[SevenNet-l3i5 (machine-learned potential)] Sn5SSe4 (space group I4/mmm): lowest optical phonon at the zone centre (negative if imaginary) = -85.20 cm⁻¹
[HSE06] delta-AuSn (space group P63/mmc), +3% uniaxial strain along [1-100]: density of states within about 0.2 eV of the Fermi level = 0.316 states/eV per atom, mean Fermi velocity = 11.45 10⁵ m/s, energy relative to the unstrained cell = 1.368 meV/atom, uniaxial stress, positive in tension = 0.987 GPa
[HSE06] Sc2TaZn6 (space group P6/mmm): computed band gap = 0.00 eV
[PBEsol] BaPd2Al (space group P63/mmc): resistivity at 300 K = 24.2 μΩ cm
[RPA@PBEsol] TiCoGe (space group P63/mmc) (remark: doubtful: it includes the strain energy of another functional's geometry): formation energy = -0.52 eV/atom
[PET-OMAD-S+D3(BJ) (machine-learned potential)] GaAl4P5 (space group I-4m2): elastic constant C44 = 56.73 GPa, Poisson's ratio (Hill average) = 0.288, Vickers hardness (empirical estimate) = 6.493 GPa, longitudinal speed of sound in a polycrystal = 7.208 km/s, transverse speed of sound in a polycrystal = 3.935 km/s, elastic Debye temperature = 482.3 K
[HSE06] Sc2YAl2N5 (space group R-3m): electron effective mass = 0.33 m_e
[r²SCAN] ZnCd4S2Se3 (space group R3m), (0001) in-plane biaxial strain of +1%: energy relative to the unstrained cell = 1.472 meV/atom, mean in-plane stress, positive in tension = 0.889 GPa